DFT results

1. rhombohedral ordered Cd<sub>0.6</sub>Hg<sub>0.4</sub>S<sub>0.2</sub>Se<sub>0.8</sub> in R3m, no. 160, +1% uniaxial strain along [0001]: PET-MAD-S 1.6 (machine-learned potential) energy relative to the unstrained structure 0.460 meV per atom, uniaxial tensile stress (negative in compression) 0.551 GPa
2. HgZn3S2Se2 in R3m, +2% biaxial strain in the (0001) plane: Stillinger-Weber (force field) energy relative to the unstrained structure 6.302 meV per atom, ⟨σ<sub>∥</sub>⟩ (tension positive) 2.279 GPa
3. triclinic PdInF<sub>6</sub> in P-1, no. 2, +2.4% uniaxial strain along [100], other dimensions held: DFT (PBEsol) energy relative to the unstrained structure 0.083 meV per atom, uniaxial tensile stress (negative in compression) 0.774 GPa
4. triclinic Hg<sub>3</sub>GeO<sub>4</sub> in P1, no. 1, +1.5% biaxial strain in the (100) plane: rev-vdW-DF2 energy relative to the unstrained structure 1.930 meV per atom, ⟨σ<sub>∥</sub>⟩ (tension positive) 1.349 GPa